transition-state theory on HSE06-D3(BJ)//r2SCAN+rVV10 with a ωB97M-V cluster correction gives the reaction Ta-O-H* + ZnEt2 → Ta-O-ZnEt* + C2H6 (next cycle's ligand exchange; following O-H* + TaCl5 → O-TaCl4* + HCl and then O-TaCl4* + H2O → O-TaCl3(OH)* + HCl and then O-TaCl3(OH)* + H2O → O-TaCl2(OH)2* + HCl and then O-TaCl2(OH)2* + H2O → O-TaCl(OH)3* + HCl and then O-TaCl(OH)3* + H2O → O-Ta(OH)4* + HCl; the grafted Ta is bonded to one O and one OH of the surface) on α-cristobalite SiO<sub>2</sub>(101) surface with 4.9 single silanol groups/nm² (A<sub>cell</sub> = 1.63 nm²) (remark: r2SCAN+rVV10 missed its lab check on barriers) a base-10 log of the elementary-step rate constant, in s⁻¹, from the adsorbed initial state at 400 °C of 10.0.
transition-state theory on rev-vdW-DF2//r2SCAN+rVV10 gives the etch step (*N)2(*NH)SiF + HF(g) + HF(g) → (*N)(*NH)SiF2 + *NH + HF(g) (HF breaking the Si-N back bond (to *N), with a second HF as the proton's relay) on amorphous Si<sub>3</sub>N<sub>4</sub> substrate covered with NH<sub>2</sub> at 4.3 per nm² and NH at 4.3 per nm² (Si site with initial bond lengths Si-F 1.61 Å and Si-N 1.70, 1.78, 1.82 Å, breaking the 1.78 Å bond, 1.16 nm² cell) (remark: r2SCAN+rVV10 missed its lab check on barriers; a higher saddle may lie on the way; a proton is already shared or passed in the adsorbed state; its edge-sharing tetrahedra may be unusually reactive; one patch of a glass that a learned potential made; one site of one small amorphous model; the surface is metastable, as it has a lower form) a log base 10 of the per-second reaction rate constant of the adsorbed species at 25 °C of -14.5, a log base 10 of the per-second reaction rate constant of the adsorbed species at 250 °C of -2.7 and a log base 10 of the per-second reaction rate constant of the adsorbed species at 600 °C of 3.5.
transition-state theory on r2SCAN+rVV10 predicts that the reaction SiHCl3(g) → SiCl3* + H* (dissociative adsorption) at facing atoms of two dimer rows (bare Si and bare Si) on pristine Si(001)(2×1) (A<sub>cell</sub> = 2.36 nm²) (remark: this method missed its lab check on barriers; a bare dimer is flat rather than buckled in some state; a spin crossing wasn't calculated) has a base-10 log of the elementary-step rate constant, in s⁻¹, from the adsorbed initial state at 800 °C of 8.9 and a base-10 log of the elementary-step rate constant, in s⁻¹, from the adsorbed initial state at 1000 °C of 9.5.